DFT results

Rh (Fm-3m, cubic), adsorbed atomic N on the (111) surface, unreconstructed, with the B step (close-packed, with a triangular microfacet), on the vicinal (332) surface with terraces 12.3 Å wide, one N per 8.0 Å of step, with N at the step, in an hcp hollow, bonded to 1 Rh of the step's edge and 2 Rh of the terrace; DFT-PBEsol (remark: not checked against measurements); energy relative to the most stable terrace site 0.10 eV